Calculated properties

Within DFT (r2SCAN), GeMn₆V [P4/mmm, tetragonal] is found to have an imaginary part of the interband dielectric function at 0.5 eV of 45, an imaginary part of the interband dielectric function at 0.75 eV of 23, an imaginary part of the interband dielectric function at 1 eV of 22, an imaginary part of the interband dielectric function at 1.25 eV of 23, an imaginary part of the interband dielectric function at 1.5 eV of 19 and an imaginary part of the interband dielectric function at 2 eV of 16.
Within r2SCAN+rVV10, Cl₄F₂In₂U [C2/m, monoclinic] is found to have a 5s orbital population per In atom (occupied states) of 1.9, a VBM-referenced center of mass of the occupied In 5s partial DOS of -2.62 eV, a 5p orbital population per In atom (occupied states) of 0.5, a VBM-referenced center of mass of the occupied In 5p partial DOS of -4.06 eV, a 6d orbital population per U atom (occupied states) of 1.4 and a VBM-referenced center of mass of the occupied U 6d partial DOS of -4.95 eV.
Within DFT (r2SCAN), In₅Mg₈Pt [I4̄m2, tetragonal] is found to have a bare conduction-electron plasma energy E_p of 4.26 eV, a lowest-energy plasmon of 11.52 eV, a Q_LSP (−ε′/ε″) at 633 nm of 0.94, a solar absorptance α_s (opaque) of 22 %, a T_vis of a 10 nm film of 16 % and a hyperbolic bandwidth of 0.00 eV.
RhIrPt2 [P4mm] was studied in DFT (r2SCAN), where its mean atoms-in-molecules (AIM) basin volume for Rh equals 13.1 Å³, its mean atoms-in-molecules (AIM) basin volume for Ir equals 14.5 Å³ and its mean atoms-in-molecules (AIM) basin volume for Pt equals 15.5 Å³.